Calculations on an isolated neutral C–Ti atom pair (zero of energy at infinitely separated atoms, lowest electronic state obtained) with scalar-relativistic PBE0 (remark: not checked against measurements) yield a two-body interaction energy at 0.35 Å separation of 842.5 eV, a two-body interaction energy at 0.4 Å separation of 607.1 eV, a two-body interaction energy at 0.45 Å separation of 451.6 eV, a two-body interaction energy at 0.5 Å separation of 341.1 eV, a two-body interaction energy at 0.6 Å separation of 192.6 eV and a two-body interaction energy at 0.7 Å separation of 105.9 eV.